Calculated properties

Q: What does r2SCAN+rVV10 give for C₁₀H₁₆N₂S₂ (C2/c)?
A: The me* along c is 2.1 mₑ, the b-axis electron effective mass is 5.5 mₑ and the effective mass of electrons normal to the (100) plane is 11 mₑ.

Task: estimate the r2SCAN+rVV10 result for C₁₁H₂₁NO₄ (P2₁).
Answer: me* at 15° from the (100) plane normal 1.2 mₑ, b-axis electron effective mass 2.1 mₑ and effective electron mass at 15° to the c direction 2.2 mₑ